tetragonal La₈SiBi₅ [I4̄, #82], neutral v_La (8-fold site), calculated in a cell of 28 atoms / DFT-r2SCAN / average nearest-neighbor outward relaxation at the defect site 0.021 Å / max. displacement of host atoms 0.370 Å
MgRuCoGe [F-43m], (110) surface, 18.8 Å film / optB86b-vdW (remark: doubtful: it includes the strain energy of another functional's geometry) / surface energy γ 1.81 J m⁻²
SrGaAlS4 [P4/nbm], (101) surface, 9.2 Å film / LAK / theoretical direct band gap 3.133 eV
orthorhombic PtPd₅Cu₆(010) surface [Cmmm, #65], 18.9 Å thick layer / DFT-PBEsol (remark: doubtful) / DOS within ~0.2 eV of EF 1.112 states/eV per atom
tetragonal LaFeCN(100) surface [P4/nmm, #129], 3.6 Å thick layer / r2SCAN+rVV10 (remark: doubtful) / DOS within ~0.2 eV of EF 0.337 states/eV per atom
trigonal ZrVAt₆ [P3̄1m, #162], neutral Zrᵢ, calculated in a cell of 24 atoms / CAM-B3LYP / max. atomic spin moment ms 2.628 μB
rhombohedral MgSc₂GeO₆ [R3, #146], Sb_Ge, dopant: Sb, 25% / r2SCAN+rVV10 / total spin moment per cell 1 μB / max. atomic spin moment ms 0.268 μB
orthorhombic astatine [Cmce, #64], 2D sheet, 4-layer slab / r2SCAN+D3(BJ)-ATM / energy of cleavage 0.22 J m⁻²